DFT results

## free-standing TiO₂(110) thin film (rutile, P42/mnm, 6 cation layers), 2 × 1 lateral supercell, no passivation, Al_Ti ×2 and V_O ×1 per 38 Å² cell, dopants in the mid-slab layers
PBEsol on r²SCAN+rVV10 geometries results
remark: not checked against measurements
solution energy (taking up corundum and giving off rutile TiO2): 0.910 eV per Al
doping-induced change in vacuum-level offset (absolute value): 0.34 eV